V_O near the interface of m-HfO2 (001) over amorphous SiO2, 6.2 Å from interface 1 on the amorphous SiO2 side by DFT-r2SCAN (remark: one site in one model; a metastable level in HSE06; includes a wider rearrangement of the stack; the same calculation in HSE06 missed its lab check) → transition level above valence band of monoclinic HfO2 (+2/+1) 2.39 eV